First-principles data

r2SCAN run on Sc₈CoAg₂ (C2/m, #12) finished: spin-wave stiffness = 516 meV Å², micromagnetic exchange stiffness = 0.79 pJ/m
r²SCAN with spin–orbit coupling run on SrCrN₃ (Cmcm, #63) finished: magnetic anisotropy constant K = 0.014 MJ/m³, magnetic anisotropy energy (MAE) = 0.0059 meV per magnetic atom
r²SCAN+rVV10 run on BiO(IO₃) (bismuth oxyiodate) (Pca2₁, #29) finished: root-mean-square displacement of oxygen atoms along a at 298 K = 0.115 angstrom, b-axis RMS displacement of O at 298 K = 0.109 angstrom, O c-axis RMS displacement at 298 K = 0.110 angstrom
r2SCAN run on NiPt₃ (Pnma, #62) finished: V_zz at the Ni nucleus = -0.66 ×10²¹ V/m², (V_xx − V_yy)/V_zz at the Ni site = 0.74, Ni NQCC (absolute value) = 2.60 MHz, highest ν_NQR(Ni) = 1.41 MHz